DFT results

We ran r²SCAN on monoclinic EuCO$_{3}$F (C2) and found that its Eu 5d PDOS per atom integrated over occupied states is 1.0, its occupied Eu 5d band center relative to the valence band maximum is -4.23 eV, its Eu 4f PDOS per atom integrated over occupied states is 6.2, its occupied Eu 4f band center relative to the valence band maximum is -0.99 eV, its C 2p PDOS per atom integrated over occupied states is 1.4 and its occupied C 2p band center relative to the valence band maximum is -6.11 eV.

When orthorhombic W$_{3}$VB$_{4}$ (Pmm2) is calculated with r²SCAN, the V 3d PDOS per atom integrated over occupied states is 3.9, the normalized first moment of the occupied V 3d projected density of states about E$_{F}$ is -2.86 eV, the W 5d PDOS per atom integrated over occupied states is 4.9, the normalized first moment of the occupied W 5d projected density of states about E$_{F}$ is -4.29 eV, the B 2p PDOS per atom integrated over occupied states is 2.6 and the normalized first moment of the occupied B 2p projected density of states about E$_{F}$ is -5.87 eV.

When orthorhombic Ti$_{2}$Zr$_{5}$Hf (Immm) is calculated with r²SCAN, the Hf 5d PDOS per atom integrated over occupied states is 2.9, the normalized first moment of the occupied Hf 5d projected density of states about E$_{F}$ is -1.52 eV, the Zr 4d PDOS per atom integrated over occupied states is 3.2, the normalized first moment of the occupied Zr 4d projected density of states about E$_{F}$ is -1.61 eV, the Ti 3d PDOS per atom integrated over occupied states is 2.9 and the normalized first moment of the occupied Ti 3d projected density of states about E$_{F}$ is -1.21 eV.

We ran r2SCAN+rVV10 on C14H16N2O5S (P-1) and found that its N 2p PDOS per atom integrated over occupied states is 3.6, its occupied N 2p band center relative to the valence band maximum is -3.99 eV, its S 3p PDOS per atom integrated over occupied states is 3.8 and its occupied S 3p band center relative to the valence band maximum is -2.73 eV.

We ran r²SCAN on monoclinic NiSc$_{3}$Ge$_{3}$ (C2/m) and found that its Sc 3d PDOS per atom integrated over occupied states is 1.9, its normalized first moment of the occupied Sc 3d projected density of states about E$_{F}$ is -1.92 eV, its Ni 3d PDOS per atom integrated over occupied states is 8.9, its normalized first moment of the occupied Ni 3d projected density of states about E$_{F}$ is -2.17 eV, its Ge 4s PDOS per atom integrated over occupied states is 1.4 and its normalized first moment of the occupied Ge 4s projected density of states about E$_{F}$ is -9.07 eV.

We ran r²SCAN on Y4Rh7Si6 (Im-3m) and found that its Y 4d PDOS per atom integrated over occupied states is 2.1, its normalized first moment of the occupied Y 4d projected density of states about E$_{F}$ is -3.01 eV, its Rh 4d PDOS per atom integrated over occupied states is 8.3, its normalized first moment of the occupied Rh 4d projected density of states about E$_{F}$ is -2.86 eV, its Si 3p PDOS per atom integrated over occupied states is 2.8 and its normalized first moment of the occupied Si 3p projected density of states about E$_{F}$ is -3.30 eV.

When triclinic Sn$_{5}$Fe$_{2}$La$_{4}$ (P-1) is calculated with r²SCAN, the Sn 5s PDOS per atom integrated over occupied states is 1.4, the normalized first moment of the occupied Sn 5s projected density of states about E$_{F}$ is -7.40 eV, the Sn 5p PDOS per atom integrated over occupied states is 2.9 and the normalized first moment of the occupied Sn 5p projected density of states about E$_{F}$ is -2.23 eV.

We ran r²SCAN on Mn6AlGe (Pm-3) and found that its Ge 4p PDOS per atom integrated over occupied states is 3.6 and its normalized first moment of the occupied Ge 4p projected density of states about E$_{F}$ is -3.88 eV.

When tetragonal PtMoTa$_{6}$ (I4/mmm) is calculated with r²SCAN, the Ta 5d PDOS per atom integrated over occupied states is 4.0, the normalized first moment of the occupied Ta 5d projected density of states about E$_{F}$ is -2.23 eV, the Mo 4d PDOS per atom integrated over occupied states is 5.5, the normalized first moment of the occupied Mo 4d projected density of states about E$_{F}$ is -2.15 eV, the Pt 5d PDOS per atom integrated over occupied states is 8.7 and the normalized first moment of the occupied Pt 5d projected density of states about E$_{F}$ is -4.68 eV.

We ran r²SCAN on orthorhombic GaAg$_{3}$La$_{2}$ (Imm2) and found that its La 5d PDOS per atom integrated over occupied states is 2.1, its normalized first moment of the occupied La 5d projected density of states about E$_{F}$ is -2.00 eV, its La 4f PDOS per atom integrated over occupied states is 0.1, its normalized first moment of the occupied La 4f projected density of states about E$_{F}$ is -1.57 eV, its Ag 4d PDOS per atom integrated over occupied states is 9.7 and its normalized first moment of the occupied Ag 4d projected density of states about E$_{F}$ is -5.17 eV.

When cubic RhCoTiMg (F-43m) is calculated with r²SCAN, the Ti 3d PDOS per atom integrated over occupied states is 2.9, the normalized first moment of the occupied Ti 3d projected density of states about E$_{F}$ is -2.17 eV, the Co 3d PDOS per atom integrated over occupied states is 8.0, the normalized first moment of the occupied Co 3d projected density of states about E$_{F}$ is -1.69 eV, the Rh 4d PDOS per atom integrated over occupied states is 8.5 and the normalized first moment of the occupied Rh 4d projected density of states about E$_{F}$ is -2.99 eV.

We ran r2SCAN+rVV10 on tetragonal LaTe$_{2}$O$_{5}$Br (I4/mmm) and found that its Te 5p PDOS per atom integrated over occupied states is 1.9, its occupied Te 5p band center relative to the valence band maximum is -4.76 eV, its Br 4p PDOS per atom integrated over occupied states is 5.6, its occupied Br 4p band center relative to the valence band maximum is -1.02 eV, its O 2p PDOS per atom integrated over occupied states is 4.9 and its occupied O 2p band center relative to the valence band maximum is -3.17 eV.

When orthorhombic Al$_{4}$RuMg (Pmma) is calculated with r²SCAN, the Ru 4d PDOS per atom integrated over occupied states is 7.8, the normalized first moment of the occupied Ru 4d projected density of states about E$_{F}$ is -2.75 eV, the Al 3p PDOS per atom integrated over occupied states is 2.3 and the normalized first moment of the occupied Al 3p projected density of states about E$_{F}$ is -3.72 eV.

We ran r²SCAN on LaCuPb (P63/mmc) and found that its Pb 6s PDOS per atom integrated over occupied states is 1.5, its normalized first moment of the occupied Pb 6s projected density of states about E$_{F}$ is -9.01 eV, its Pb 6p PDOS per atom integrated over occupied states is 3.2 and its normalized first moment of the occupied Pb 6p projected density of states about E$_{F}$ is -2.09 eV.

When tetragonal InCuSiS$_{4}$ (I-4) is calculated with r²SCAN, the Cu 3d PDOS per atom integrated over occupied states is 9.8, the occupied Cu 3d band center relative to the valence band maximum is -1.17 eV, the In 5s PDOS per atom integrated over occupied states is 1.0, the occupied In 5s band center relative to the valence band maximum is -6.77 eV, the In 5p PDOS per atom integrated over occupied states is 1.5 and the Si 3p PDOS per atom integrated over occupied states is 2.2.

We ran r²SCAN on hexagonal Al$_{3}$CuIrNiZr$_{3}$ (P-6) and found that its Zr 4d PDOS per atom integrated over occupied states is 3.1, its normalized first moment of the occupied Zr 4d projected density of states about E$_{F}$ is -2.46 eV, its Ni 3d PDOS per atom integrated over occupied states is 8.9, its normalized first moment of the occupied Ni 3d projected density of states about E$_{F}$ is -2.34 eV, its Ir 5d PDOS per atom integrated over occupied states is 7.9 and its normalized first moment of the occupied Ir 5d projected density of states about E$_{F}$ is -3.47 eV.

When triclinic C$_{13}$H$_{19}$N$_{3}$S$_{2}$ (P-1) is calculated with r2SCAN+rVV10, the S 3p PDOS per atom integrated over occupied states is 4.1 and the occupied S 3p band center relative to the valence band maximum is -2.84 eV.

We ran r2SCAN+U on monoclinic LiV$_{2}$P$_{3}$O$_{11}$ (C2) and found that its V 3d PDOS per atom integrated over occupied states is 3.1, its occupied V 3d band center relative to the valence band maximum is -2.36 eV, its P 3p PDOS per atom integrated over occupied states is 1.0, its occupied P 3p band center relative to the valence band maximum is -6.90 eV, its O 2p PDOS per atom integrated over occupied states is 5.0 and its occupied O 2p band center relative to the valence band maximum is -4.67 eV.

We ran r²SCAN on orthorhombic InAu$_{6}$Ag (Amm2) and found that its In 5p PDOS per atom integrated over occupied states is 2.5 and its normalized first moment of the occupied In 5p projected density of states about E$_{F}$ is -4.23 eV.

We ran r²SCAN on monoclinic Nb$_{3}$Y$_{2}$Ge$_{4}$ (P2$_{1}$/c) and found that its Ge 4p PDOS per atom integrated over occupied states is 2.9 and its normalized first moment of the occupied Ge 4p projected density of states about E$_{F}$ is -2.98 eV.

We ran r2SCAN+U on rhombohedral CaCrTiP$_{3}$O$_{12}$ (R3c) and found that its Cr 3d PDOS per atom integrated over occupied states is 4.0, its occupied Cr 3d band center relative to the valence band maximum is -2.13 eV, its Ti 3d PDOS per atom integrated over occupied states is 1.9, its occupied Ti 3d band center relative to the valence band maximum is -4.67 eV, its P 3p PDOS per atom integrated over occupied states is 1.0 and its occupied P 3p band center relative to the valence band maximum is -5.78 eV.

We ran r²SCAN on ScTi2Nb (P4/mmm) and found that its Sc 3d PDOS per atom integrated over occupied states is 1.8, its normalized first moment of the occupied Sc 3d projected density of states about E$_{F}$ is -0.92 eV, its Ti 3d PDOS per atom integrated over occupied states is 2.9, its normalized first moment of the occupied Ti 3d projected density of states about E$_{F}$ is -1.02 eV, its Nb 4d PDOS per atom integrated over occupied states is 4.6 and its normalized first moment of the occupied Nb 4d projected density of states about E$_{F}$ is -1.46 eV.

We ran r2SCAN+rVV10 on triclinic C$_{20}$H$_{16}$F$_{8}$I$_{4}$O$_{4}$ (P-1) and found that its I 5p PDOS per atom integrated over occupied states is 4.8, its occupied I 5p band center relative to the valence band maximum is -1.58 eV, its F 2p PDOS per atom integrated over occupied states is 5.2 and its occupied F 2p band center relative to the valence band maximum is -6.18 eV.

When monoclinic ZrScLa$_{2}$As$_{4}$ (P2/m) is calculated with r²SCAN, the La 5d PDOS per atom integrated over occupied states is 2.1, the La 4f PDOS per atom integrated over occupied states is 0.2, the normalized first moment of the occupied La 4f projected density of states about E$_{F}$ is -2.02 eV, the Sc 3d PDOS per atom integrated over occupied states is 1.7, the normalized first moment of the occupied Sc 3d projected density of states about E$_{F}$ is -2.52 eV and the Zr 4d PDOS per atom integrated over occupied states is 2.8.